Calculated properties

compound	symmetry	theory	remark	result	lab value
AuRb4O	Cmcm	r²SCAN+rVV10	-	optical absorption per unit volume of a small spherical particle in water between 400 and 700 nm 8.2 μm²/μm³; optical absorption per unit volume of a small spherical particle in water between 700 and 1350 nm 22 μm²/μm³	-
MnSi4P4	P1	r²SCAN	-	elastic constant C44 85.2 GPa; elastic constant C55 109 GPa; elastic constant C66 99.7 GPa; elastic constant C14 -6.9 GPa; elastic constant C15 6.2 GPa; elastic constant C16 8.1 GPa	-
Mg5Hf3	P4/mmm	r²SCAN	-	Re εr at 633 nm wavelength -24; ε2 at 633 nm 19	-
Li2CsTeCl	I4mm	r²SCAN+rVV10	-	avg. Bader vol. (Cs) 39.7 Å^3; avg. Bader vol. (Li) 3.9 Å^3; avg. Bader vol. (Te) 56.1 Å^3; avg. Bader vol. (Cl) 38.6 Å^3	-
BeRb2O2	C2/m	r²SCAN	elastically unstable	elastic constant C44 0.6 GPa; elastic constant C55 10.0 GPa; elastic constant C66 2.5 GPa; elastic constant C15 -6.6 GPa; elastic constant C25 -0.2 GPa; elastic constant C35 -4.1 GPa	-
HgPd6Ti	P4/mmm	r²SCAN	-	perceptual lightness L* 85; redness (a*) -1; CIE b* 1; metric chroma C*ab 1	-
Cs2S	Pnma	r²SCAN+rVV10	-	ΔHf -1.28 eV atom⁻¹	formation enthalpy = -87 kcal/mol, or -1.26 eV/atom (298 K)
Zn4TiY	F-43m	r²SCAN	-	computed VBM–CBM gap 0.00 eV	-
PaNiSr2O6	C2/m	r²SCAN+U	-	fully spin-polarised energy range at the top of the valence band 0.63 eV; E_CBM(opposite spin) − E_CBM 1.93 eV	-
Gd2Cs2Se3S	P3m1	r²SCAN+rVV10	-	avg. Bader vol. (Cs) 36.6 Å^3; avg. Bader vol. (Gd) 17.6 Å^3; avg. Bader vol. (Se) 37.1 Å^3; avg. Bader vol. (S) 33.6 Å^3	-
VK2SeS2	P-1	HSE06	-	computed VBM–CBM gap 1.94 eV	-
ZnIr3Np2	R-3m	r²SCAN	-	worst-axis resistivity scaling figure of merit ρ0 × λ 17.8 ×10⁻¹⁶ Ω m²; transport spin polarisation -3 %	-
GaZnCuNb	Pmmm	r²SCAN	-	absorptive part of the interband relative permittivity at 0.5 eV 22; absorptive part of the interband relative permittivity at 0.75 eV 23; absorptive part of the interband relative permittivity at 1 eV 22; absorptive part of the interband relative permittivity at 1.25 eV 17; absorptive part of the interband relative permittivity at 1.5 eV 13; absorptive part of the interband relative permittivity at 2 eV 12	-
AuCu2Sc3	P4/mmm	r²SCAN	-	Re εr at 633 nm wavelength -3.2; ε2 at 633 nm 6.4	-
Ga6Gd	P4/nbm	r²SCAN	-	net magnetization 0.00 μB per atom	-
InMnLaS3	Pnma	r²SCAN shifted to the HSE06 gap	-	RI at 589 nm (along a) 3.08; refractive index nb at 589 nm 3.19; c-axis refractive index at 589 nm 3.37	-